First-principles data

1. InGaZnO4 (R3m) doped with titanium to 7.7×10²⁰ atoms/cm³ (6.25% of the zinc sites), crystal with separate Ga and Zn layers, neutral dopants in a periodic supercell, undoped r2SCAN lattice parameters, without SOC: r²SCAN (remark: not checked against measurements) E_V(doped) − E_V(undoped) with the host cores aligned -0.071 eV, fraction of spectral weight preserved at the valence band edge 78 %, Ti share of the VB edge 0.2 %, host-core-aligned shift of the conduction band minimum (CBM) with doping -0.023 eV, spectral weight retained by the conduction band edge 99 %, Ti share of the CB edge 0.3 %
2. heavily nitrogen-doped GaAs (F-43m, 1.4×10²¹ dopant atoms/cm³ on 6.25% of the arsenic sites), without spin-orbit coupling, periodic arrangement of neutral dopant atoms, undoped bulk r2SCAN cell dimensions: LAK on r2SCAN geometries (remark: not checked against measurements) E_V(doped) − E_V(undoped) with the host cores aligned -0.071 eV, fraction of spectral weight preserved at the valence band edge 90 %, N share of the VB edge 2.6 %, host-core-aligned shift of the conduction band minimum (CBM) with doping -0.816 eV, spectral weight retained by the conduction band edge 70 %, N share of the CB edge 6.6 %